Calculated properties

1. Sr2ZnO2I2 [#12]: hybrid DFT (HSE06) lattice constant a 11.69 Å, lattice constant b 4.186 Å, lattice constant c 8.557 Å
2. GaAl2B2As5 [#160]: PET-OMat-S+D3(BJ) (machine-learned potential) formation energy 0.0 eV/atom
3. VGe2O6 [C2/c]: DFT (r2SCAN) lowest optical phonon at the zone centre (negative if imaginary) 75.59 cm⁻¹
4. SrAl2 [#191]: DFT (PBEsol) calculated band gap 0.0 eV
5. Rh2Co5Ni [#160], (11-20) surface, 5.1-Å-thick slab: DFT (r2SCAN) work function 4.4 eV
6. BaLaAuTe3 [Cmcm], Co substituting for Au, 1 in 6: MACE-MPA-0 (machine-learned potential) substitution energy 1.0 eV
7. BeCdSnPbAs4 [#82]: MACE-MPA-0 (machine-learned potential) transverse speed of sound in a polycrystal 1.835 km/s, elastic Debye temperature 205.9 K
8. In3Ga3As5Sb [Pmm2], Pb substituting for In (next to 4 As), 1 in 6: PET-OMAD-S (machine-learned potential) substitution energy 1.1 eV
9. MgHg3Se2Te2 [Pmm2], Al substituting for Hg (next to 2 Se and 2 Te), 1 in 12: DFT (PBEsol) substitution energy -0.5 eV
10. Mg3HgSe3Te [Pm]: hybrid DFT (HSE06) lattice constant a 7.040 Å, lattice constant b 4.349 Å, lattice constant c 7.488 Å, density 4.621 g/cm³, mean distance to the nearest neighbour 2.623 Å, mean distance from Hg to its 4 nearest neighbours 2.726 Å
11. PbS [P21/m], (010) surface, 6.0 Å film: hybrid DFT (HSE06) calculated smallest direct gap 1.711 eV [observed: bulk PbS (rocksalt, Fm-3m): smallest direct gap = 0.41 eV (300 K, direct)]
12. La2ZnSi [#11]: DFT (PBEsol) density of states within about 0.2 eV of the Fermi level 0.912 states/eV per atom, shear modulus (Hill average) 15.70 GPa, Young's modulus (Hill average) 42.87 GPa, Poisson's ratio (Hill average) 0.365, longitudinal speed of sound in a polycrystal 3.489 km/s, transverse speed of sound in a polycrystal 1.608 km/s
13. Au2CuSn3 [#182], (11-20) surface, 3.7-Å-thick slab: PET-MAD-S 1.6 (machine-learned potential) (remark: doubtful) surface energy 0.6 J/m2
14. TlAlI4 [P21/c], neutral I vacancy (site 1 of 4), 24-atom cell: hybrid DFT (HSE06) mean outward shift of the defect site's first shell of neighbours -0.270 Å, largest shift of a host atom 0.316 Å
15. LaAg2Al2 [#139], point defect Pb_Ag, 1-in-10 replacement: DFT (r2SCAN) density of states within about 0.4 eV of the Fermi level 0.490 states/eV per atom
16. HfZr2TaSe8 [#10], neutral point defect V_Zr (site 1 of 2), 24-atom cell, chemical potentials of the pure elements: PET-MAD-S 1.6 (machine-learned potential) (remark: doubtful: it includes the strain energy of another functional's geometry) formation energy 7.6 eV
17. BaAu2O2 [I41/amd], neutral H interstitial, 30-atom cell: r2SCAN+D3(BJ) net spin moment of the cell 1 μB, largest spin moment on one atom 0.151 μB
18. Rh2Au3Zn4 [#164], (10-10) surface, 7.4-Å-thick slab: DFT (r2SCAN) surface energy 1.5 J/m2
19. Ti8Fe6IrRh [#139]: DFT (PBEsol) formation energy -0.6 eV/atom
20. TaSn3S4Se4 [#6], point defect As_Se (site 1 of 3), 1-in-8 replacement: optB88-vdW (remark: doubtful: it includes the strain energy of another functional's geometry) substitution energy 0.9 eV
21. Pd5Ni [#123], (101) surface, 10.6-Å-thick slab: DFT (r2SCAN) calculated band gap 0.0 eV
22. Sc8C3NS3 [#166], neutral point defect V_C, supercell of 30 atoms: hybrid DFT (HSE06) density of states within about 0.4 eV of the Fermi level 0.300 states/eV per atom
23. YPtPdIn [#186], point defect Ti_Y, 1-in-8 replacement: v2-sregTM density of states within about 0.4 eV of the Fermi level 0.571 states/eV per atom
24. Zr6ZnBiSb [#174]: optB88-vdW (remark: doubtful: it includes the strain energy of another functional's geometry) energy of mixing from Zr6ZnSb2 and Zr6ZnBi2 in the P-62m structure 0.252 meV/atom